DFT results

formula  symmetry  method  result
Hf2PdSi2  P4/mbm  DFT-r2SCAN  interband ε2 (0.5 eV) 21; interband ε2 (0.75 eV) 35; interband ε2 (1 eV) 27; interband ε2 (1.25 eV) 29; interband ε2 (1.5 eV) 31; interband ε2 (2 eV) 18
BaAg10Zn2  Fmmm  DFT-r2SCAN  interband ε2 (3 eV) 3.2; interband ε2 (5 eV) 4.9